Simulation summary

compound; symmetry; system; method; remark; ionization potential [eV]
CsMnBr3 (cesium manganese tribromide); P6_3/mmc; (10-10) surface, 19.6 Å slab; r2SCAN+rVV10; not the ground state; 5.1
CaInBr3; -; (010) thin film, ~14 Å thick, outermost In replaced by Tl; PBEsol; -; 5.3
SrCrF6(11-20); R-3m; 3.6 Å slab; vdW-DF2; -; 7.3
CdHg2S3; Imm2; (100) surface, 4.1 Å film; r2SCAN; -; 5.9
CsAlH2; Cmcm; (100) surface, 14.8 Å film; r2SCAN+SOC; -; 2.2
AlSiP3(100); Pnma; 5.9 Å slab; HSEsol; doubtful: the cells may differ in a second way, such as a distortion that only some of them made, so their differences needn't come from the stated change; 5.6
Cd4HgSSe4(100); Imm2; 6.4 Å slab; HISS; -; 6.4
CeTi2O6(11-20); P-31m; 10.1 Å slab; PBEsol; -; 7.1
CuGe2P3(010); Cc; 17.0 Å slab; HSEsol; -; 5.0
TlInF3; C2/m; (110) surface, 12.5 Å film; vdW-DF-cx; -; 5.8
TlZnCl3(001); C2/m; 19.4 Å slab; r2SCAN; -; 7.3
Zn5S4Se(100); I-4m2; 5.7 Å slab; HSE06; -; 6.5
SnGe2; I41/amd; (001) surface, 18.0 Å film, hydrogen-capped; r2SCAN+D3(BJ)+SOC; -; 4.4
In2Al3P3As2(100); Imm2; 8.1 Å slab; HSE06; -; 5.8
In2AlNAs2(11-20); P3m1; 7.9 Å slab; r2SCAN; -; 5.3
YSc4N5; C2/m; (100) surface, 18.6 Å film; r2SCAN; -; 3.9
ZnAlPS; -; (11-20) film, about 13 Å thick (on the ordered crystal's own axes), with As for the outermost P; sX-LDA; -; 6.3
WMo2SSe5; Cm; sheet, 1 layer; rev-vdW-DF2; doubtful; 5.7
Al2PAs; -; (110) thin film, approximately 8 Å thick; HISS+SOC; -; 6.4
BaZnO2 (barium zincate); Pna2_1; (100) surface, 12.6 Å slab; r2SCAN; -; 2.9
Ga4NP2As; P3m1; (11-20) surface, 3.7 Å film; r2SCAN; -; 5.9
InGa4NAs4(11-20); R3m; 3.9 Å slab; r2SCAN; -; 5.6
Cs2NiBr5(100); I4mm; 11.3 Å slab; HISS; -; 7.2
BaV2O6 (barium metavanadate); P2_1/c; (010) surface, 7.9 Å slab; PBEsol; -; 6.5